Computed values

Formula	Symmetry	Case	Functional	Result
Si (elemental silicon)	Fd3̄m	[100] tensile deformation with full transverse and shear relaxation	r²SCAN	true axial stress σ_t under 30% tensile strain 30.0 GPa; true axial stress σ_t under 32.5% tensile strain 28.3 GPa
TiN	Fm-3m	in tension along [110], other stresses relaxed	RPBE	true axial stress σ_t under 1% tensile strain 4.17 GPa; true axial stress σ_t under 2.5% tensile strain 9.94 GPa; true axial stress σ_t under 5% tensile strain 18.4 GPa; true axial stress σ_t under 7.5% tensile strain 25.7 GPa; true axial stress σ_t under 10% tensile strain 31.7 GPa; true axial stress σ_t under 12.5% tensile strain 36.5 GPa